Calculated properties

Task: estimate the DFT (LDA) result for In2AgZn (Pm).
Answer: density of states within about 0.2 eV of the Fermi energy 0.319 states/eV per atom

Task: estimate the DFT (LDA) result for MgZn6In (P-6m2, no. 187).
Answer: density of states within about 0.2 eV of the Fermi energy 0.327 states/eV per atom

Task: estimate the r2SCAN+rVV10 result for Hf2ZrSe4Te2 (P3m1, no. 156).
Answer: density of states within about 0.2 eV of the Fermi energy 0.144 states/eV per atom

Task: estimate the r2SCAN+D3(BJ)-ATM result for AlTiZnGa (Pmmm).
Answer: density of states within about 0.2 eV of the Fermi energy 0.272 states/eV per atom and mean magnitude of the group velocity on the Fermi surface 6.893 10⁵ m/s

Q: What does DFT-r2SCAN give for Hf2S (P63/mmc) (-1.5% biaxial strain in the (0001) plane) (remark: doubtful)?
A: The density of states within about 0.2 eV of the Fermi energy is 0.466 states/eV per atom.

Q: What does vdW-DF3-opt2 give for 3R-niobium(IV) sulfide (shear strain of +2.25% between the [11-20] and [1-100] directions)?
A: The density of states within about 0.2 eV of the Fermi energy is 0.928 states/eV per atom, the mean magnitude of the group velocity on the Fermi surface is 2.298 10⁵ m/s, the elastic strain energy is 1.738 meV per atom and the shear stress is 1.303 GPa.

Q: What does DFT-HSE06 give for MoCo3 (Pm-3m, no. 221) (remark: doubtful)?
A: The density of states within about 0.2 eV of the Fermi energy is 0.259 states/eV per atom, the spin polarization P close to the Fermi level is 60.32 % and the maximum atom-resolved spin moment is 0.780 μB.

Task: estimate the rev-vdW-DF2 result for Sc3SnTe2 (Immm).
Answer: density of states within about 0.2 eV of the Fermi energy 0.442 states/eV per atom

Q: What does DFT-PBEsol give for CaIrSn (P4/nmm, no. 129)?
A: The density of states within about 0.2 eV of the Fermi energy is 0.491 states/eV per atom, the isotropic shear modulus μ (Hill approximation) is 36.26 GPa, the aggregate Young's modulus Y (VRH) is 93.25 GPa, the stiffness matrix element C11 is 147.0 GPa, the stiffness matrix element C12 is 50.59 GPa and the stiffness matrix element C13 is 39.36 GPa.

Q: What does r2SCAN+rVV10 give for Ti6As (P-31m, no. 162)?
A: The density of states within about 0.2 eV of the Fermi energy is 0.551 states/eV per atom.

Q: What does HISS+SOC give for AuCu2Sn (I-4m2)?
A: The density of states within about 0.2 eV of the Fermi energy is 0.189 states/eV per atom.

Task: estimate the optPBE-vdW result for HfMoS3Te (P3m1) (+0.8% biaxial strain in the (0001) plane).
Answer: density of states within about 0.2 eV of the Fermi energy 0.345 states/eV per atom, elastic strain energy 1.547 meV per atom and mean in-plane normal stress in the tension-positive convention 1.475 GPa

Q: What does DFT-HSE06 give for Au3B2 (R-3c, no. 167)?
A: The density of states within about 0.2 eV of the Fermi energy is 0.220 states/eV per atom.

Q: What does DFT (LDA) give for V2In (I4/mmm, no. 139) (under biaxial strain of -3% in the (001) plane)?
A: The density of states within about 0.2 eV of the Fermi energy is 0.655 states/eV per atom, the mean magnitude of the group velocity on the Fermi surface is 3.728 10⁵ m/s, the elastic strain energy is 27.18 meV per atom and the mean in-plane normal stress in the tension-positive convention is -9.774 GPa.

Q: What does LDA (VWN) give for Co3PtN (Pm-3m, no. 221)?
A: The density of states within about 0.2 eV of the Fermi energy is 1.099 states/eV per atom, the spin polarization P close to the Fermi level is -62.60 % and the maximum atom-resolved spin moment is 1.471 μB.

Task: estimate the r2SCAN+SOC result for Ti3Pd (Cmcm, no. 63).
Answer: density of states within about 0.2 eV of the Fermi energy 1.133 states/eV per atom

Q: What does DFT-HSE06 give for HfPdAuGa (F-43m)?
A: The density of states within about 0.2 eV of the Fermi energy is 0.298 states/eV per atom and the mean magnitude of the group velocity on the Fermi surface is 7.992 10⁵ m/s.

Task: estimate the DFT-HSE06 result for LaCo2Ge2 (I4/mmm, no. 139) (at the lattice parameters of LaAu2Ge2).
Answer: density of states within about 0.2 eV of the Fermi energy 0.347 states/eV per atom, spin polarization P close to the Fermi level 9.82 % and maximum atom-resolved spin moment 1.833 μB

Task: estimate the SCAN result for CaMgSn (P4/nmm).
Answer: density of states within about 0.2 eV of the Fermi energy 0.126 states/eV per atom

Task: estimate the optB88-vdW result for Ru3CuSi2 (P4/mmm).
Answer: density of states within about 0.2 eV of the Fermi energy 0.785 states/eV per atom

Task: estimate the r2SCAN+rVV10 result for Ni2AgGe (P4/mmm).
Answer: density of states within about 0.2 eV of the Fermi energy 0.676 states/eV per atom and mean magnitude of the group velocity on the Fermi surface 3.349 10⁵ m/s

Task: estimate the v2-sregTM result for B19 MoPt.
Answer: density of states within about 0.2 eV of the Fermi energy 0.708 states/eV per atom and mean magnitude of the group velocity on the Fermi surface 3.793 10⁵ m/s

Task: estimate the DFT-r2SCAN result for SnPbSi (P-3m1, no. 164) (at the lattice parameters of SnGeSi).
Answer: density of states within about 0.2 eV of the Fermi energy 0.310 states/eV per atom

Task: estimate the r2SCAN+D3(BJ) result for MgCuO2 (P4/mmm, no. 123).
Answer: density of states within about 0.2 eV of the Fermi energy 0.170 states/eV per atom and mean magnitude of the group velocity on the Fermi surface 6.645 10⁵ m/s